Computed values

CuAu-I GaAlAs₂, Na at an interstitial site (Naᵢ), alloy with an ordered atomic arrangement by hybrid DFT (HSE06) → nearest-neighbour Na–Ga distance, charge state +1 2.62 Å